[r2SCAN+rVV10 shifted to the HSE06 gap] monoclinic YScI₆ [#5]: onset of direct absorption at 1 per μm = 3.37 eV, calculated onset above band gap = 0.23 eV, onset of direct absorption at 10 per μm = 3.49 eV, direct absorption at 589 nm = 0.00 per μm, efficiency of an ideal solar cell 0.5 μm thick by direct absorption = 1.9 %
[HSE06] rhombohedral Li₂TlSbBr₆ [#148]: calculated least direct gap = 3.00 eV, calculated band gap with spin-orbit coupling = 2.60 eV, calculated least direct gap with spin-orbit coupling = 2.60 eV
[r2SCAN+U] monoclinic BaCoWO₆ [#5]: mean Bader charge (Ba) = 1.72 e, mean Bader charge (Co) = 1.70 e, mean Bader charge (W) = 3.18 e, mean Bader charge (O) = -1.10 e
[r²SCAN] YAg6Al6 [Immm]: field gradient Vzz (Y) = -1.31 ×10²¹ V/m², field gradient's asymmetry (Y) = 0.68
[r²SCAN] Y2CoGe [Amm2]: calculated band gap = 0.00 eV
[r²SCAN] Sr2MgCu4Sn3 [P-4m2]: nearest neighbours (Cu–Sn) = 2.59 Å, nearest neighbours (Mg–Cu) = 2.66 Å, nearest neighbours (Sr–Cu) = 3.40 Å
[r²SCAN] tetragonal LaPt₃As [#129]: quadrupole coupling size (As) = 17.0 MHz, highest NQR line (As) = 8.52 MHz
[r²SCAN] tetragonal Nb₄MoMn [#123]: states at the Fermi level per eV per atom of its element (Nb 4d) = 0.51, states at the Fermi level per eV per atom of its element (Mo 4d) = 0.42, states at the Fermi level per eV per atom of its element (Mn 3d) = 0.47
[r²SCAN] monoclinic Ca₂Pt₂Ga [#15]: shear modulus = 37.4 GPa, Young's modulus = 97.7 GPa, Poisson ratio = 0.31, density = 8.50 g/cm³, hydrostatic bulk modulus = 82.4 GPa, universal anisotropy index = 0.37
[r²SCAN] Sr2Ag5In4 [Fmmm]: mean Bader basin volume (Sr) = 21.8 Å³, mean Bader basin volume (Ag) = 25.5 Å³, mean Bader basin volume (In) = 26.1 Å³
[r²SCAN] triclinic AuGaSn [#2], recoil-free γ-ray resonance absorption by tin-119: isomer shift against CaSnO3 or SnO2 (Sn) = 2.55 mm/s, quadrupole splitting (Sn) = -0.43 mm/s, field gradient Vzz (Sn) = 4.86 ×10²¹ V/m², field gradient's asymmetry (Sn) = 0.62
[r2SCAN + spin-orbit coupling] monoclinic RbAg₂PSe₃S [#8]: r2SCAN gap with the coupling = 1.05 eV